* monoclinic RuV10 in C2/m, biaxially strained by -2% in the (001) plane: PET-OMat-S (machine-learned potential) E(ε) − E(0) 4.551 meV atom⁻¹, mean in-plane stress σ∥ (positive = tensile) -2.941 GPa
* V4Pd5Pt3 in C2, +1.5% biaxial strain in the (001) plane: PET-OMat-S (machine-learned potential) E(ε) − E(0) 5.027 meV atom⁻¹, mean in-plane stress σ∥ (positive = tensile) 3.629 GPa
* orthorhombic Ge2N2O in Cmc21, sheared by +1.12% between the [100] and [010] axes: MACE-MPA-0+D3(BJ) (machine-learned potential) E(ε) − E(0) 0.178 meV atom⁻¹, shear stress τ 0.372 GPa
* rhombohedral In3Ga4P5As2 in R3m, biaxially strained by -3% in the (0001) plane: r²SCAN E(ε) − E(0) 21.95 meV atom⁻¹, mean in-plane stress σ∥ (positive = tensile) -5.258 GPa
* FePt2Ni in P4/mmm, -0.75% biaxial strain in the (001) plane: PET-OMat-S (machine-learned potential) E(ε) − E(0) 1.149 meV atom⁻¹, mean in-plane stress σ∥ (positive = tensile) -1.679 GPa
* anatase TiO2 in I41/amd, biaxially strained by +2% in the (001) plane: PBEsol+U E(ε) − E(0) 8.678 meV atom⁻¹, mean in-plane stress σ∥ (positive = tensile) 6.041 GPa
* tetragonal ZrO2 in P42/nmc, sheared by +0.75% between the [001] and [110] axes: MS1 E(ε) − E(0) 0.047 meV atom⁻¹, shear stress τ 0.133 GPa
* WAlO4 in C2/m, -1.2% biaxial strain in the (001) plane: r²SCAN E(ε) − E(0) 4.072 meV atom⁻¹, mean in-plane stress σ∥ (positive = tensile) -5.254 GPa
* monoclinic MnCdSe2 in Cm, biaxially strained by +1.6% in the (001) plane, cell otherwise fixed: PET-OMat-S (machine-learned potential) E(ε) − E(0) 4.530 meV atom⁻¹, mean in-plane stress σ∥ (positive = tensile) 1.590 GPa
* monoclinic Al5Cu2AgNi2 in C2/m, biaxially strained by -2.4% in the (010) plane: EAM (force field) (remark: doubtful: it relaxed to a cell whose proportions differ from the given one's by over 8%) E(ε) − E(0) 6.327 meV atom⁻¹, mean in-plane stress σ∥ (positive = tensile) -2.837 GPa
* orthorhombic MoV11 in Immm, uniaxial [010] strain of +0.75%: SevenNet-l3i5 (machine-learned potential) E(ε) − E(0) 0.367 meV atom⁻¹, uniaxial stress (tension positive) 1.141 GPa
* cubic TaHf in Pm-3m, biaxially strained by -2.25% in the (001) plane: GGA-PBEsol (remark: doubtful) E(ε) − E(0) 2.156 meV atom⁻¹
* monoclinic ordered Cu2Zn0.5Hg0.5GeSSe3 in Cm, biaxially strained by +3% in the (001) plane, cell otherwise fixed: GAM E(ε) − E(0) 12.81 meV atom⁻¹, mean in-plane stress σ∥ (positive = tensile) 2.864 GPa
* cubic CaH2 in Fm-3m, biaxially strained by +1% in the (001) plane: BLYP+D3 E(ε) − E(0) 0.776 meV atom⁻¹, mean in-plane stress σ∥ (positive = tensile) 0.939 GPa
* tetragonal AgLa5S8 in I-4, biaxially strained by -0.8% in the (100) plane: r²SCAN E(ε) − E(0) 1.306 meV atom⁻¹, mean in-plane stress σ∥ (positive = tensile) -1.081 GPa
* orthorhombic ordered Ge0.4Si0.6 in Imma, biaxially strained by -2% in the (010) plane: MACE-MPA-0 (machine-learned potential) E(ε) − E(0) 9.165 meV atom⁻¹, mean in-plane stress σ∥ (positive = tensile) -3.503 GPa
* δ′-Ti2N in I41/amd, biaxially strained by +1.5% in the (110) plane: PET-OMAD-S (machine-learned potential) E(ε) − E(0) 4.999 meV atom⁻¹, mean in-plane stress σ∥ (positive = tensile) 4.257 GPa
* chalcopyrite SnCdAs2 in I-42d, [100] axis strained by +2%, remaining dimensions unchanged: MACE-MPA-0 (machine-learned potential) E(ε) − E(0) 2.168 meV atom⁻¹, uniaxial stress (tension positive) 1.160 GPa
* Sn2GeSe6, two-dimensional structure, ε_biax = -1% in plane: GGA-PBEsol E(ε) − E(0) 2.496 meV atom⁻¹, average in-plane stress σ2D (+ tensile, − compressive) -0.926 N/m
* monoclinic CoGe2 in C2/m, biaxially strained by +3% in the (001) plane, cell otherwise fixed: SevenNet-0 (machine-learned potential) E(ε) − E(0) 20.14 meV atom⁻¹, mean in-plane stress σ∥ (positive = tensile) 6.676 GPa
* Gd4PtHg2Ga in Pmmm, -0.75% uniaxial strain along [010]: SevenNet-l3i5 (machine-learned potential) E(ε) − E(0) 0.146 meV atom⁻¹, uniaxial stress (tension positive) -0.246 GPa
* rhombohedral ordered SnS0.4Se0.4Te0.2 in R3m, biaxially strained by -0.8% in the (10-10) plane: GAM E(ε) − E(0) 0.391 meV atom⁻¹, mean in-plane stress σ∥ (positive = tensile) -0.213 GPa
* tetragonal BiU2N2 in I4/mmm, biaxially strained by +2.4% in the (001) plane, cell otherwise fixed: MACE-MPA-0 (machine-learned potential) E(ε) − E(0) 14.73 meV atom⁻¹, mean in-plane stress σ∥ (positive = tensile) 4.898 GPa
* NbS3-I, sheared by +3% between the [100] and [010] axes: GFN1-xTB (tight binding) (remark: doubtful) E(ε) − E(0) 1.271 meV atom⁻¹, shear stress τ 0.832 GPa